DFT results

According to DFT-r2SCAN, cubic perovskite rubidium zinc fluoride (Pm-3m, No. 221) has a Bader volume averaged over Rb sites of 21.4 Å^3, a Bader volume averaged over Zn sites of 8.6 Å^3 and a Bader volume averaged over F sites of 13.1 Å^3.
At the DFT-r2SCAN level, BaZn9Al4 (I4/mcm, No. 140) shows a Ba-site V_zz of -0.96 ×10²¹ V/m², an EFG asymmetry parameter η at the Ba site of 0.00, a modulus of the barium nuclear quadrupole coupling e²Qq/h of 5.46 MHz, a Ba NQR frequency ν_NQR (highest line) of 2.73 MHz, an Al-site V_zz of -0.50 ×10²¹ V/m² and an EFG asymmetry parameter η at the Al site of 0.18.
According to r²SCAN+rVV10, NH4PH2Se2 (Cmme) has a valence-band separation E_v1 − E_v2 of 0.22 eV.
At the r²SCAN+U level, CaLaFeMoO6 (Pc, No. 7) shows an elastic constant C11 of 271 GPa, an elastic constant C12 of 150 GPa, an elastic constant C13 of 121 GPa, an elastic constant C22 of 263 GPa, an elastic constant C23 of 120 GPa and an elastic constant C33 of 294 GPa.
At the DFT-r2SCAN level, CaAg8Bi3 (P3m1, No. 156) shows an Ag–Ag nearest-neighbor distance of 2.82 Å, a minimum Ag–Bi interatomic distance of 3.17 Å and a minimum Ca–Ag interatomic distance of 3.31 Å.
According to DFT-r2SCAN, Sr2MgCu3Ga4 (P-4m2, No. 115) has a C_abs/V of a small sphere in water (400–700 nm) of 30 μm²/μm³ and a C_abs/V of a small sphere in water (700–1350 nm) of 4.0 μm²/μm³.
At the DFT-r2SCAN level, Zr8C3Sb2N3 (P-3m1, No. 164) shows an E_form of -1.25 eV per atom.
According to DFT-r2SCAN, HfTi2PtN (P4/mmm, No. 123) has a minimum Ti–N interatomic distance of 2.05 Å, a minimum Hf–N interatomic distance of 2.18 Å and a minimum Hf–Pt interatomic distance of 2.89 Å.
At the r²SCAN+rVV10 level, K2Pd3Se4 (Fddd, No. 70) shows a K 3p orbital occupancy per atom of 6.0, a centroid of the occupied K 3p PDOS (E_VBM = 0) of -14.29 eV, a Pd 4d orbital occupancy per atom of 9.0, a centroid of the occupied Pd 4d PDOS (E_VBM = 0) of -2.69 eV, a Se 4p orbital occupancy per atom of 4.6 and a centroid of the occupied Se 4p PDOS (E_VBM = 0) of -2.97 eV.
According to r²SCAN+U, Ni3OF5 (Pmn21, No. 31) has a Bader volume averaged over Ni sites of 8.6 Å^3, a Bader volume averaged over O sites of 12.5 Å^3 and a Bader volume averaged over F sites of 12.2 Å^3.
According to DFT-r2SCAN, MgAg9Ga2 (P4/mmm) has a shear modulus G of 22.8 GPa, a Young's modulus E of 63.2 GPa, a Poisson ratio (ν) of 0.39, a crystal density of 9.18 g cm⁻³, a bulk modulus of elasticity of 94.1 GPa and a universal elastic anisotropy index of 4.3.
According to r²SCAN+U, Tl3MgNi2F9 (P-3m1, No. 164) has a volume of 13.6 Å^3/atom.
At the DFT-r2SCAN level, Sr2RhCuZn6 (Fm-3m, No. 225) shows a Rh 4d orbital occupancy per atom of 8.9, an occupied Rh 4d band center relative to the Fermi level of -2.76 eV, a Cu 3d orbital occupancy per atom of 9.8, an occupied Cu 3d band center relative to the Fermi level of -3.86 eV, a Zn 3d orbital occupancy per atom of 10 and an occupied Zn 3d band center relative to the Fermi level of -7.39 eV.
According to r²SCAN+rVV10, UTeSe (Pnma, No. 62) has an average Bader charge of U of 1.84 e, an average Bader charge of Te of -0.85 e and an average Bader charge of Se of -0.99 e.
According to DFT-r2SCAN, La4PdPt (P4/mcc, No. 124) (remark: metallic, and in good metals electrons carry most of the heat) has a B/G of 4.40, a longitudinal speed of sound of 2.88 km s⁻¹, a shear wave velocity of 1.20 km s⁻¹, a mean sound velocity v_m of 1.36 km s⁻¹, a Debye temperature T_D of 131 K and a κ_min of 0.31 W/m-K.
At the DFT-r2SCAN level, RaPdTeO6 (P312, No. 149) shows an electron density-of-states effective mass of 3.2 m0, an effective conduction band density of states (300 K) of 1.5e+20 per cm³, a CB1–CB2 separation of 0.51 eV, a hole eff. mass of 4.4 m0, a m*_DOS,h of 5.7 m0 and an effective density of states at the valence band edge at room temperature of 3.4e+20 per cm³.
At the DFT-r2SCAN level, Ba2Au2In3 (C2/m, No. 12) shows a Fermi-level DOS including spin-orbit effects of 0.56 per eV per atom.
At the DFT-r2SCAN level, Sr2ScHfO6 (C2/m, No. 12) shows a theoretical insulating-spin bandgap of 5.12 eV.
At the DFT-r2SCAN level, Ni2IrSi (Fmmm, No. 69) shows an on-site magnetic moment m_Ir of 0.17 μ_B.
According to DFT-r2SCAN, VCrAlC (P-6m2, No. 187) has a magnetic moment of 0.00 μB per atom.
At the DFT-r2SCAN level, Pd9AuBi2 (P4/mmm, No. 123) shows an ε_2 at 0.5 eV excluding the intraband (Drude) term of 61, an ε_2 at 0.75 eV excluding the intraband (Drude) term of 58, an ε_2 at 1 eV excluding the intraband (Drude) term of 72, an ε_2 at 1.25 eV excluding the intraband (Drude) term of 58, an ε_2 at 1.5 eV excluding the intraband (Drude) term of 44 and an ε_2 at 2 eV excluding the intraband (Drude) term of 29.
At the DFT-r2SCAN level, K2AgPdF6 (Fm-3m, No. 225) shows a F 2p orbital occupancy per atom of 5.7 and an occupied F 2p band center relative to the Fermi level of -4.74 eV.
At the DFT-r2SCAN level, Ba3Ga4Ge2 (C2/m, No. 12) shows an average interband dielectric loss factor ε″ over the 800–2500 nm band of 13.
At the DFT-HSE06 level, Ba2Ag2NiO2Se2 (I4/mmm, No. 139) shows a theoretical smallest valence-to-conduction band separation at the same k-point of 1.52 eV.